DFT results

## Ga4TeSeS2 (space group Cm)
MACE-MPA-0 (machine-learned potential) results
configurational energy (Fmm2 ordering taken as zero): -2.121 meV/atom

## InGaAl2As2Sb2 (space group C2)
PW91 results
remark: doubtful: it includes the strain energy of another functional's geometry
configurational energy (Fmm2 ordering taken as zero): -0.577 meV/atom

## In2Al2As3P (space group Pmm2)
r2SCAN meta-GGA results
configurational energy (Fmm2 ordering taken as zero): 0.178 meV/atom

## Nb2WCrN4 (space group Amm2)
PET-OMat-S (machine-learned potential) results
configurational energy (Fmm2 ordering taken as zero): -1.461 meV/atom

## Na4Mg2SeS3 (space group P1)
LAK results
remark: doubtful: it includes the strain energy of another functional's geometry
configurational energy (Fmm2 ordering taken as zero): 0.250 meV/atom

## Na3PS2Se2 (space group Cc), chemically ordered, Cc
LAK results
remark: doubtful: it includes the strain energy of another functional's geometry
configurational energy (Fmm2 ordering taken as zero): 4.145 meV/atom

## Tl2Ga2SeTe3 (space group Pma2)
SCAN results
remark: doubtful: it includes the strain energy of another functional's geometry
configurational energy (Fmm2 ordering taken as zero): 0.677 meV/atom

## Li3PS2Se2 (space group P21)
r2SCAN+SOC results
remark: doubtful: it includes the strain energy of another functional's geometry
configurational energy (Fmm2 ordering taken as zero): -2.367 meV/atom

## Mg6As2BiSb (space group Ama2)
DFT (PBE) results
configurational energy (Fmm2 ordering taken as zero): 4.987 meV/atom

## TaTi3Zn2Si2 (space group Cmme)
optB88-vdW results
remark: doubtful: it includes the strain energy of another functional's geometry
configurational energy (Fmm2 ordering taken as zero): -3.940 meV/atom

## Cs2AgInBr3Cl3 (space group Cmmm)
HSE06 hybrid DFT results
remark: doubtful: it includes the strain energy of another functional's geometry
configurational energy (Fmm2 ordering taken as zero): 39.75 meV/atom